Ni2Si on Si(111), with segregated Se was studied in r2SCAN, where its interface energy equals 0.81 J/m².

Within r2SCAN, Cd/InGaP2(001) is found to have an interface energy of 0.52 J/m².

the interphase boundary between Ag and Co was studied in r2SCAN, where its interface energy equals 1.13 J/m² and its work of separation equals 2.185 J/m².

Li/InAlAs2(110) was studied in r2SCAN, where its interface energy equals -3.33 J/m².

Within r2SCAN, La/AlAs(001) is found to have an interface energy of -2.38 J/m².

Ni on AlSb(110) was studied in r2SCAN, where its interface energy equals 0.28 J/m².

CaMg2/Si(111) was studied in r2SCAN, where its interface energy equals 0.06 J/m².

Ni3Sn4/SiGe(110) was studied in r2SCAN, where its interface energy equals 0.60 J/m².

Be on Si(110) was studied in r2SCAN, where its interface energy equals 1.62 J/m².

Within r2SCAN, PtTe2/β-Ga2O3(100) is found to have an interface energy of 1.13 J/m².

Within r2SCAN, La/InAs(110) is found to have an interface energy of -4.54 J/m².

ZrCu5/Si(111) was studied in r2SCAN, where its interface energy equals 0.28 J/m².